First-principles data

Formula & Space group & System & Method & Remark & Surface formation energy [J/m²] \\
\hline
TlAuS & C2/m, #12 & (11-1)-oriented surface & r²SCAN & - & 0.2 \\
Na3In2Hf4N8F & P3m1, #156 & (11-20)-oriented surface & r²SCAN & - & 2.1 \\
Li2BeSnTe4 & I-4, #82 & (110)-oriented surface & r2SCAN+rVV10 & - & 0.6 \\
SrZn2N2 & P-3m1, #164 & (10-10)-oriented surface & r²SCAN & - & 0.9 \\
InAl2F7 & Pmc21 & (100) surface & r²SCAN & - & 0.1 \\
Sr3UO6 & P2_1/c, #14 & (011)-oriented surface & r²SCAN & perhaps lowered by a distortion & 1.0 \\
Ca7YPd8 & Pm-3m, #221 & (321)-oriented surface & r²SCAN & - & 0.9 \\
La4Ir2Sn3Ge2 & C2/m & (100) surface & r²SCAN & - & 0.8 \\
CoZn3 & R3, #146 & (0001)-oriented surface & r²SCAN & - & 1.4 \\
Rb2Hf3O6(O2) & P-1 & (001) surface & r²SCAN & may be polar & 0.7 \\
La8BiS7 & Fm-3m, #225 & (100)-oriented surface & r²SCAN & - & 0.6 \\
CsSrI3 & Cmcm, #63 & (130)-oriented surface & r²SCAN & - & 0.1 \\
Sc2SiBSe & P63/mmc & (11-24) surface & r²SCAN & - & 1.3 \\
Co4Si3O12 & I-42d, #122 & (116)-oriented surface, no spin & r²SCAN & may be polar & 1.8 \\
BaPd4Sb4 & I4/m, #87 & (130)-oriented surface & r²SCAN & - & 0.4 \\
Sm3Bi7 & Immm, #71 & (121)-oriented surface & r2SCAN+rVV10 & - & 0.8 \\
RbBiMo2O8 & P21/c & (010) surface & r²SCAN & - & 0.2 \\
Sr4As2O & I4/mmm, #139 & (101)-oriented surface & r2SCAN+rVV10 & - & 0.8 \\
TiRuP & P-62m, #189 & (20-21)-oriented surface & r2SCAN+rVV10 & - & 2.2 \\
TaMo3 & P4/nmm, #129 & (110)-oriented surface & r²SCAN & - & 3.1 \\
Bi2O5 & C2/c & (001) surface & r2SCAN+rVV10 & - & 0.7 \\
Ga7AsN8 & Cm, #8 & (100)-oriented surface & r2SCAN+rVV10 & - & 0.2 \\
CoGe2 & Fm-3m & (331) surface, no spin & r²SCAN & - & 1.2 \\
Cs2Li2HfO4 & Cmce, #64 & (112)-oriented surface & r²SCAN & - & 0.4 \\
Sc3ZrN4 & Cmmm, #65 & (201)-oriented surface & r²SCAN & - & 1.4 \\
GdTa7O19 & P-6c2, #188 & (10-10)-oriented surface & r²SCAN & - & 1.2 \\
Sc2In8O11 & I4/m, #87 & (130)-oriented surface & r²SCAN & - & 0.9 \\
Ta6AlSn & Pm-3, #200 & (211)-oriented surface & GGA-PBEsol & - & 2.2 \\
Li2NiOsIr4 & Pmm2 & (100) surface, no spin & r²SCAN & - & 2.0 \\
SrAuHg4 & P-6 & (12-30) surface & r²SCAN & - & 0.4 \\
chalcopyrite CdSnAs2 & - & (211)-oriented surface & r2SCAN+rVV10 & - & 0.7 \\
Nb5ReNi2B6 & Amm2, #38 & (113)-oriented surface, no spin & r²SCAN & - & 3.1 \\